Computed values

GdGaF₆ [R-3]
functional: r2SCAN+U, at the ground state's structure
estimated depth of Ce³⁺'s 5d level below the conduction band: 0.65 eV

Lu₂MgS₄ thiospinel
functional: PBEsol, at the ground state's structure
estimated depth of Ce³⁺'s 5d level below the conduction band: 0.05 eV

gadolinium chloride [Cmcm]
functional: r2SCAN+U, at the ground state's structure
estimated depth of Ce³⁺'s 5d level below the conduction band: 0.32 eV

LaSi₃N₅ [P2₁2₁2₁]
functional: r2SCAN+U, at the ground state's structure
estimated depth of Ce³⁺'s 5d level below the conduction band: 0.53 eV

CsGdMgS₃ [Cmcm]
functional: PBEsol, at the ground state's structure
estimated depth of Ce³⁺'s 5d level below the conduction band: 0.48 eV

barium hexafluorosilicate [R-3m]
functional: r2SCAN+U, at the ground state's structure
estimated depth of Ce³⁺'s 5d level below the conduction band: 2.73 eV

SrY2O4 [Pnma]
functional: PBEsol, at the ground state's structure
estimated depth of Ce³⁺'s 5d level below the conduction band: 0.34 eV

Sr₂OsH₆ [Fm-3m]
functional: PBEsol, at the ground state's structure
estimated depth of Ce³⁺'s 5d level below the conduction band: 0.15 eV